Calculated properties

r²SCAN+rVV10 predicts that the ligand transfer F* + TiCl4 → Cl* + TiFCl3, which hands Cl to a top Al atom (originally bonded to 3 O and 3 F) on α-Al₂O₃(0001) slab with a fluorinated surface holding 15.3 F per nm² (in-plane supercell area: 1.37 nm2) has an interatomic Cl-Al distance in the activated complex (bond made by the reaction) of 2.21 angstrom, an interatomic Ti-F distance in the activated complex (bond made by the reaction) of 2.60 angstrom, an interatomic Ti-Cl distance in the activated complex (bond cleaved by the reaction) of 2.69 angstrom, a F-Al distance at the transition state, a bond that the reaction breaks, shorter of two of 1.79 angstrom, a r‡(F-Al), longer of two cleaved bonds of 1.95 angstrom and a lower bound on ν‡, the imaginary frequency at the saddle point of 112 cm-1.